Calculated properties

crystal & case & functional & remark & result \\
\hline
gaseous Cr(PF3)3 & name: tris(trifluorophosphine)chromium & binary-encounter-Bethe (BEB) theory on G0W0 levels//ωB97X-D3(BJ) & not checked against measurements; a ground state's spin is unsure & maximum total electron-impact ionization cross section 22.6 Å²; position of the maximum in the electron ionisation cross-section 106 eV \\
amorphous In-Ga-O with In:Ga = 2:1 & O atom (neighbours Ga at 1.80 Å (which has 4 O), In at 2.15 Å (6 O), In at 2.16 Å (6 O); 3.25 Å from the defect) at an O vacancy holding two H (charge 0; as two H on metals; the missing O was bonded to 2 In and 2 Ga; nearest metals Ga at 2.0 Å, Ga at 2.0 Å, In at 2.6 Å, In at 2.6 Å and Ga at 3.5 Å) & r2SCAN meta-GGA & not checked against measurements; a learned potential made the glass; with the core hole its sign may differ & O 1s binding energy shift in the initial-state approximation, relative to the O mean in the pristine film -0.16 eV; initial-state contribution to the O 1s binding energy shift, referenced to the same atom with no defect present -0.44 eV \\
non-crystalline InGaZnO$_{4}$ formed by cooling at 3 kelvin per picosecond & O atom (of a hydroxyl; neighbours Zn at 2.02 Å (which has 4 O), In at 2.15 Å (6 O), In at 2.46 Å (6 O); H at 0.969 Å; 0.97 Å from the defect) at interstitial H (charge +1; as a hydroxyl; nearest metals Zn at 2.4 Å, In at 2.6 Å, In at 2.7 Å, In at 2.8 Å and In at 2.8 Å) & r²SCAN with a full core hole & such values missed their lab check; a learned potential made the glass & O K-edge XAS onset shift vs. the same atom in the defect-free structure 1.94 eV; ΔE$_{centroid}$ (O K-edge XAS, relative to the same atom without the defect) 1.19 eV \\
gaseous CoFCl(tmeda) & name: chlorofluoro(tetramethylethylenediamine)cobalt & ωB97M-V//ωB97X-D3(BJ) & - & weight of Co-centered 3d orbitals in the fragmented anion's excess-electron orbital 62 %; weight of Co-centered 4s orbitals in the fragmented anion's excess-electron orbital 34 %; r$_{rms}$ of the excess-electron orbital (fragmented anion) 1.4 Å \\